Calculated properties

Compound  Symmetry  Functional  Result
orthorhombic Mg3V2O8  Cmce  r2SCAN  position of the hole polaron level relative to the valence band edge 1.69 eV; self-trapping energy E_ST of a hole 0.603 eV
orthorhombic SrZrO3  Pnma  r2SCAN  position of the hole polaron level relative to the valence band edge 1.62 eV; self-trapping energy E_ST of a hole 0.58 eV; energy level above the VBM of a hole self-trapped on O 1.62 eV
triclinic K3SiO3(NH2)  P-1  r2SCAN  position of the hole polaron level relative to the valence band edge 2.04 eV; self-trapping energy E_ST of a hole 0.837 eV
triclinic Ag2W2O7  P-1  r2SCAN+rVV10  position of the hole polaron level relative to the valence band edge 0.47 eV; self-trapping energy E_ST of a hole 0.18 eV; energy level above the VBM of a hole self-trapped on O 0.00 eV
calcite-type MgCO3  -  r2SCAN  position of the hole polaron level relative to the valence band edge 2.18 eV; self-trapping energy E_ST of a hole 0.871 eV
orthorhombic Ca2ZrO4  Pbam  r2SCAN  position of the hole polaron level relative to the valence band edge 1.52 eV; self-trapping energy E_ST of a hole 0.45 eV; energy level above the VBM of a hole self-trapped on O 1.52 eV
monoclinic CsYW2O8  C2/c  r2SCAN  position of the hole polaron level relative to the valence band edge 1.62 eV; self-trapping energy E_ST of a hole 0.544 eV
rhombohedral AgCSO3F3  R-3  r2SCAN+rVV10  position of the hole polaron level relative to the valence band edge 2.02 eV; self-trapping energy E_ST of a hole 0.804 eV
BaNdGaO4  P212121  r2SCAN  position of the hole polaron level relative to the valence band edge 2.03 eV; self-trapping energy E_ST of a hole 0.595 eV
Ag2Te4O11  P-1  r2SCAN  position of the hole polaron level relative to the valence band edge 1.36 eV; self-trapping energy E_ST of a hole 0.66 eV; energy level above the VBM of a hole self-trapped on O 0.00 eV
monoclinic HfMoO5  C2/c  r2SCAN  position of the hole polaron level relative to the valence band edge 1.95 eV; self-trapping energy E_ST of a hole 0.74 eV
orthorhombic RbLiCeO3  Cmcm  r2SCAN  position of the hole polaron level relative to the valence band edge 1.18 eV; self-trapping energy E_ST of a hole 0.40 eV; energy level above the VBM of a hole self-trapped on O 1.18 eV